First-principles data

Crystal	Symmetry	Functional	Result
MgIr2Al2	P4/mbm	r²SCAN	states at the Fermi level per eV per atom of its element (Ir 5d) 0.31; states at the Fermi level per eV per atom of its element (Al 3p) 0.18
WPd12Sn3	P4/mmm	r²SCAN	states at the Fermi level per eV per atom of its element (W 5d) 1.45; states at the Fermi level per eV per atom of its element (Pd 4d) 0.20; states at the Fermi level per eV per atom of its element (Sn 5s) 0.017; states at the Fermi level per eV per atom of its element (Sn 5p) 0.34
Nd2Ni12P7	P-6	r²SCAN	states at the Fermi level per eV per atom of its element (Nd 5d) 0.41; states at the Fermi level per eV per atom of its element (Ni 3d) 0.51; states at the Fermi level per eV per atom of its element (P 3p) 0.26
TaPd2Te3	P2_1/m	r²SCAN+rVV10	states at the Fermi level per eV per atom of its element (Pd 4d) 0.28; states at the Fermi level per eV per atom of its element (Ta 5d) 0.38; states at the Fermi level per eV per atom of its element (Te 5s) 0.007; states at the Fermi level per eV per atom of its element (Te 5p) 0.36
Sr2LaRh4Sb3	P-4m2	r²SCAN	states at the Fermi level per eV per atom of its element (Sr 4d) 0.37; states at the Fermi level per eV per atom of its element (La 5d) 0.28; states at the Fermi level per eV per atom of its element (La 4f) 0.041; states at the Fermi level per eV per atom of its element (Rh 4d) 0.50; states at the Fermi level per eV per atom of its element (Sb 5s) 0.024; states at the Fermi level per eV per atom of its element (Sb 5p) 0.39
K3Zn4F12	Im-3m	r²SCAN	states at the Fermi level per eV per atom of its element (Zn 3d) 0.54; states at the Fermi level per eV per atom of its element (F 2p) 0.31
Nb5Cu4Si4	I4/m	r²SCAN	states at the Fermi level per eV per atom of its element (Nb 4d) 0.52; states at the Fermi level per eV per atom of its element (Cu 3d) 0.078; states at the Fermi level per eV per atom of its element (Si 3p) 0.099
BaPdIn2Sn	I4mm	r²SCAN	states at the Fermi level per eV per atom of its element (Ba 5d) 0.41; states at the Fermi level per eV per atom of its element (Pd 4d) 0.20; states at the Fermi level per eV per atom of its element (In 5s) 0.096; states at the Fermi level per eV per atom of its element (In 5p) 0.33; states at the Fermi level per eV per atom of its element (Sn 5s) 0.027; states at the Fermi level per eV per atom of its element (Sn 5p) 0.41
Hf3PdN	Cmcm	r²SCAN	states at the Fermi level per eV per atom of its element (Hf 5d) 0.56; states at the Fermi level per eV per atom of its element (Pd 4d) 0.19; states at the Fermi level per eV per atom of its element (N 2p) 0.054
Ca2CuSn2	C2/m	r²SCAN	states at the Fermi level per eV per atom of its element (Ca 3d) 0.24; states at the Fermi level per eV per atom of its element (Cu 3d) 0.10; states at the Fermi level per eV per atom of its element (Sn 5s) 0.020; states at the Fermi level per eV per atom of its element (Sn 5p) 0.41
Y2Rh3Si5	C2/c	r²SCAN	states at the Fermi level per eV per atom of its element (Y 4d) 0.45; states at the Fermi level per eV per atom of its element (Rh 4d) 0.48; states at the Fermi level per eV per atom of its element (Si 3p) 0.22
CuAu14Sb	Amm2	r²SCAN	states at the Fermi level per eV per atom of its element (Cu 3d) 0.11; states at the Fermi level per eV per atom of its element (Au 5d) 0.10; states at the Fermi level per eV per atom of its element (Sb 5s) 0.092; states at the Fermi level per eV per atom of its element (Sb 5p) 0.55